Calculated properties

adsorption system of GaF3 on hydroxylated Al2O3(0001) (α phase), 15.3 bridging OH nm^-2, non-dissociative adsorption, θ = 0.73 nm⁻²
functional: r2SCAN+rVV10
distortion energy of the surface on adsorption: 0.59 eV
molecular deformation energy on adsorption: 0.61 eV
ΔE_int of the deformed adsorbate and slab: -3.89 eV
E_ads,nl (nonlocal dispersion part of the adsorption energy): -0.27 eV
change in zero-point energy upon adsorption: 0.04 eV
ω_max of the adsorbate (harmonic): 657 cm^-1

BuOH adsorbed on dried amorphous SiO2, with strained, exposed Si and 1.4 free OH per nm², non-dissociative adsorption, θ = 0.69 nm⁻²
functional: r2SCAN+rVV10
remark: one small patch, and a learned potential made the glass; the surface is metastable, as it has a lower form
distortion energy of the surface on adsorption: 0.90 eV
molecular deformation energy on adsorption: 0.14 eV
ΔE_int of the deformed adsorbate and slab: -2.68 eV
E_ads,nl (nonlocal dispersion part of the adsorption energy): -0.37 eV